Calculated properties

r2SCAN run on ScPdNi4 (#216) finished: energy of formation = -0.36 eV/atom
MACE-MPA-0 (machine-learned potential) run on Mn5Co (#189) finished: shear modulus (Hill average) = 77.29 GPa, Young's modulus (Hill average) = 203.1 GPa, elastic constant C11 = 313.0 GPa, elastic constant C12 = 157.8 GPa, elastic constant C13 = 82.10 GPa, elastic constant C33 = 364.5 GPa
PBEsol run on NiPtPb2 (#164) finished: elastic Debye temperature = 209.7 K
HSE06 run on WNi3In2 (#123) (remark: without LO-TO splitting) finished: top optical phonon = 216 cm-1
LDA run on rock-salt barium oxide (#225), +2.4% equibiaxial strain in (001) finished: calculated smallest direct gap = 1.602 eV; vs expt.: unstrained BaO (NaCl type, Fm-3m): smallest direct gap = 3.98 eV (single crystal, 2 K, direct gap at X point)
r²SCAN+D3(BJ)-ATM run on K2Li2ZrTe4 (#21) (remark: without LO-TO splitting) finished: top optical phonon = 390 cm-1
r2SCAN run on Heusler YAu2In finished: density of states within about 0.2 eV of the Fermi level = 0.403 states/eV per atom, Drude plasma energy (mean over directions) = 6.360 eV, resistivity times mean free path, ρλ (mean over directions) = 11.79 10⁻¹⁶ Ω m²
PBEsol run on ScWO4 (#65) finished: volume = 11.6 Å³/atom